Computed values

rSCAN run on SnGe3Se4, two-dimensional crystal, in-plane εxx = εyy = +0.8% (remark: doubtful: it relaxed to a cell whose proportions differ from the given one's by over 8%) finished: average electron effective mass = 0.56 m_0
LDA run on Ba2ScGaO4F2 [I4/mmm] finished: a-axis lattice constant = 5.636 angstrom, c lattice constant = 8.218 angstrom, mass per unit volume = 6.250 g/cm^3, mean distance to the closest neighbouring atom = 2.147 angstrom, minimum first-shell distance around F = 2.048 angstrom, first-shell F bond distance (max.) = 2.061 angstrom